DFT results

formula, symmetry, system, functional, remark, E_vac − E_CBM [eV]
Ba2MnO6Po, Fm-3m, "(110) facet, t_film = 5.8 Å", PBEsol, not the ground state, 3.27